Computed values

At the DFT (PBE) level, a (100) slab of tetragonal NaFeAs (sodium iron arsenide) (P4/nmm, no. 129) (slab thickness = 5.9 Å) shows a DOS within ~0.2 eV of E$_F$ of 0.816 states/eV per atom, a spin polarisation of the electronic states near the Fermi level of -9.21 % and a max. atomic spin moment m$_s$ of 1.948 Bohr magnetons. At the PW91 level, a neutral In vacancy in InGaAl2O6 (R3) (40-atom cell) shows a net spin magnetic moment per cell of 3 Bohr magnetons and a max. atomic spin moment m$_s$ of 0.552 Bohr magnetons. At the DFT (PBEsol) level, monoclinic GaAlS$_3$ (Cc, no. 9) shows a calculated E$_g$ (direct) of 2.208 eV. At the DFT (LDA) level, a $\mathrm{Te_{As}}$ center (site 1 of 4) in trigonal Ga$_3$PAs$_2$ (P3m1, no. 156) (substituted fraction x = 1/12) shows a lattice parameter a of 3.971 Å, a c-axis lattice parameter of 19.16 Å, a ⟨d⟩ from the doped site to its 4 NNs of 2.655 Å and an atomic volume change ΔΩ/Ω$_0$ of 2.696 %. According to DFT (PBEsol), a $\mathrm{P_{O}}$ center (1-fold site) in trigonal ScTlMo$_2$O$_8$ (P$\bar{3}$m1, no. 164) (x_P = 4.17%) has a lattice parameter a of 5.809 Å, a c-axis lattice parameter of 7.431 Å, an average nearest-neighbor distance at the doped site of 2.298 Å and an atomic volume change ΔΩ/Ω$_0$ of 1.147 %. According to DFT (PBEsol), trigonal MoSSe (P$\bar{3}$m1, no. 164) (remark: doubtful: it includes the strain energy of another functional's geometry) has a formation energy of -0.84 eV atom⁻¹. As measured, Ga2O3 (C2/m) has a band gap of 4.8 eV. According to HSE06@PBE, beta-Ga2O3 (C2/m) has a calculated E$_{gap}$ of 3.65 eV. According to DFT (LDA), a $\mathrm{Al_{Si}}$ center in hexagonal TaSiC$_2$ (P6$_3$mc, no. 186) (substituted fraction x = 1/8) has a DOS within ~0.4 eV of E$_F$ of 0.337 states/eV per atom. According to DFT (PBE), a $\mathrm{N_{i}}^{0}$ center in trigonal TiCoGe (P31m, no. 157) (27-atom host supercell) has a DOS within ~0.4 eV of E$_F$ of 0.756 states/eV per atom, a spin polarisation of the electronic states near the Fermi level of 2.25 %, a net spin magnetic moment per cell of 1.366 Bohr magnetons and a max. atomic spin moment m$_s$ of 0.462 Bohr magnetons. According to PBE+D3, a sheet of 1T-SnSe2 (P-3m1) (1 layer) has an ionisation energy of 6.07 eV. According to DFT (PBEsol), tetragonal NiZnAl$_4$(100) surface (I422, no. 97) (slab thickness = 15.1 Å) has a DOS within ~0.2 eV of E$_F$ of 0.385 states/eV per atom. According to DFT (PBEsol), Zn substituting for Al in Ti3Al (P63/mmc) (1 in 6) has a ΔE$_{sub}$ of 0.76 eV. According to DFT (r2SCAN), a $\mathrm{V_{B}}^{0}$ center (site 1 of 5) in orthorhombic Lu$_2$AlGaB$_8$ (Amm2, no. 38) (24-atom host supercell) has a DOS within ~0.4 eV of E$_F$ of 0.175 states/eV per atom. According to DFT (LDA), the (010) surface of B2NAs (C2/m) (6.6 Å film) (remark: doubtful: it includes the strain energy of another functional's geometry) has an E$_{surf}$ of 0.74 J/m^2. According to DFT (PBEsol), rhombohedral Fe$_3$Ni$_2$(0001) surface (R$\bar{3}$m, no. 166) (slab thickness = 8.1 Å) has an average distance from each atom to its closest neighbor of 2.310 Å, a slab thickness between the outermost nuclei of 7.000 Å and a shortest nearest-neighbor distance of 2.283 Å. According to DFT (r2SCAN), a $\mathrm{V_{Te}}^{0}$ center (site 4 of 6) in a sheet of ScBiSb$_2$Te$_6$ (20-atom host supercell) (remark: doubtful) has an electron affinity of 4.57 eV.